First-principles data

| Crystal | Method | Result |
|---|---|---|
| bimolecular gas-phase addition step Si2H6 + OsO4 → OsO2(SiH3O)2 | ωB97X-D3(BJ) | Hirshfeld charge q_Os in reactant 1 0.97 e; Si-Si bond length (reacting bond, second reactant) 2.33 Å; bond order (Mayer) of the second reactant's Si-Si bond involved in the reaction 0.95; Hirshfeld partial charge on Si at the reaction site of the second reactant 0.2 e |
| the gas-phase addition OsO4 + H2O → OsO3(OH)2 | ωB97X-D3(BJ) | Hirshfeld charge q_Os in reactant 1 0.97 e; separation between the H and O atoms of the second reactant's reacting bond 0.96 Å; MBO of the reacting H–O bond in reactant 2 1.00 |